DFT results

At the PBEsol ΔSCF on r²SCAN+rVV10 geometries level, a W atom (in Cl3W; bonded to 3 Cl, and to 4 Ir of the surface) of the adsorbed product of the step WCl4* → WCl3* + Cl* (earlier: WCl5 dissociates at its bond to Cl) on pristine Ir(111) (surface coverage 0.98 nm⁻²) (remark: not checked against measurements; the product may have lower forms; less sure for a transition metal in a compound) shows a XPS chemical shift of W 4f7/2 vs. W bonded to 6 F in WF6(g) (adsorbate-free surface work function added) of -7.27 eV.
According to r²SCAN ΔSCF on r²SCAN+rVV10 geometries, a W atom (in F3W; bonded to 3 F, and to 3 N of the surface) of the adsorbed product of the step WF5* → WF4* + F* (earlier: WF6 dissociates at its bond to F) on clean β-Si3N4(0001) surface (surface coverage 0.67 nm⁻²) (remark: not checked against measurements; the surface is metastable, as it has a lower form; the product may have lower forms; less sure, as electrons probably drifted into a level that the hole pulls down; less sure for a transition metal in a compound) has a XPS chemical shift of W 4f7/2 vs. W bonded to 6 F in WF6(g) of -5.02 eV and a screening contribution to the W 4f7/2 binding energy shift with respect to W bound to 6 F atoms in gaseous WF6 of -2.96 eV.
According to r²SCAN ΔSCF on r²SCAN+rVV10 geometries, a W atom (in Cl2W; bonded to 2 Cl, and to 4 Mo of the surface) of reacted WCl6 (split into Cl2W (on Mo) and 4 × Cl (on Mo)) on pristine Mo(110) (surface coverage 0.89 nm⁻²) (remark: not checked against measurements; other products may be lower; less sure for a transition metal in a compound) has a XPS chemical shift of W 4f7/2 vs. W bonded to 6 Cl in WCl6(g) (adsorbate-free surface work function added) of -7.38 eV, a tungsten 4f7/2 chemical shift (initial-state part, relative to tungsten bonded to 6 Cl in WCl6 vapour, after adding the work function of the surface without adsorbates) of -4.55 eV and a final-state (FS) term of the W 4f7/2 CLS (ref. W bound to 6 Cl in WCl6 gas, adsorbate-free surface WF added) of -2.83 eV.